Calculated properties

CrTiO$_3$ [R3c] | r2SCAN meta-GGA | density 4.92 g/cm³ | energy above competing phases 28 meV/atom | cohesive energy 6.12 eV/atom | states at Fermi level 0.11 per eV per atom